{"compound": "SrPt₃Ag₂", "space_group": "P6/mmm", "method": "DFT (r2SCAN)", "lightness in the CIE L*a*b* color space": 83, "a* value": 0.00, "b* coordinate in CIELAB colour space": 5, "chroma C*": 5}
{"compound": "ScMgIn", "space_group": "P6₃/mmc", "method": "DFT (r2SCAN)", "lightness in the CIE L*a*b* color space": 71, "a* value": 7, "b* coordinate in CIELAB colour space": -2, "chroma C*": 7}
{"compound": "Pt₂Ag₂Au₃", "space_group": "C2/m", "method": "DFT (r2SCAN)", "lightness in the CIE L*a*b* color space": 82, "a* value": 0.00, "b* coordinate in CIELAB colour space": 4, "chroma C*": 4}
{"compound": "TiMnNiAl", "space_group": "F-43m", "method": "DFT (r2SCAN)", "lightness in the CIE L*a*b* color space": 75, "a* value": 12, "b* coordinate in CIELAB colour space": -1, "chroma C*": 12}